## 1T-lithium titanium disulfide
r²SCAN results
formation energy: -1.6 eV per atom

## triclinic Ca4Zr4Ge7O25(CO3) in #1, spin polarization neglected
r²SCAN results
formation energy: -2.6 eV per atom

## Al2SiO5 in Cmcm
r²SCAN results
formation energy: -3.1 eV per atom
experiment: Al2SiO5 (sillimanite, Pnma): formation enthalpy -623.7 kcal/mol (291 K)

## triclinic AgZn16Si15O48 in #1
r²SCAN results
formation energy: -2.3 eV per atom

## rhombohedral palladium sulfide (Pd3S2) in #155
r²SCAN+rVV10 results
formation energy: -0.3 eV per atom

## GaPSe2S2 in P222
r²SCAN+rVV10 results
formation energy: -0.4 eV per atom

## tetragonal NaAgGa2Al8S16 in #119
HSE06 results
formation energy: -1.1 eV per atom

## orthorhombic CaMg28HgCr2O32 in #69
HSE06 results
formation energy: -2.6 eV per atom

## monoclinic Sr2ZnAsN in #11
r²SCAN+rVV10 results
formation energy: -1.0 eV per atom

## orthorhombic GeAsSe in #52
r²SCAN+rVV10 results
formation energy: -0.2 eV per atom

## orthorhombic yttrium carbide (Y3C) in #71
r²SCAN results
formation energy: -0.3 eV per atom

## orthorhombic Sc-Rh-Ga compound Sc3Rh2Ga9 in #71
r²SCAN results
formation energy: -0.7 eV per atom

## triclinic Hg8Cd7TaTe8S8 in #1
r²SCAN+rVV10 results
formation energy: -0.3 eV per atom

## monoclinic barium indium antimonide (Ba2In2Sb3) in #12
r²SCAN+rVV10 results
formation energy: -0.8 eV per atom

## cubic Fe-Zn compound FeZn7 in #200
r²SCAN results
formation energy: 0.1 eV per atom

## monoclinic lanthanum iron gallium oxide (La2FeGaO6) in #14
r²SCAN results
formation energy: -2.9 eV per atom